formula & system & theory & remark & highest occupied level of the slab's upper half (relative to vacuum) [eV] & lowest unoccupied level of the slab's upper half (relative to vacuum) [eV] \\
\hline
diamond(100)-(2×1), with one H on each dimer atom, after adsorbing 15.8 O per nm² & periodic surface cell, 1.01 nm² in area & r2SCAN+rVV10 & this method missed its lab check on level shifts & -6.04 & -1.29 \\
hydroxylated m-ZrO$_{2}$ (001) surface, bridging OH density 7.5 nm⁻², following replacement of 7.5 OH nm⁻² by Br & periodic surface cell, 1.07 nm² in area & HSE06//r2SCAN+rVV10 & - & -7.83 & -3.67 \\
initially bare (110) surface of rutile GeO$_{2}$ after exchanging 5.6 oxygen atoms per square nanometer for 2 bromine atoms apiece & periodic surface cell, 1.07 nm² in area & HSE06//r2SCAN+rVV10 & a rebuilt layer, which a real surface needn't reach; sensitive to the slab's thickness & -7.83 & -3.88 \\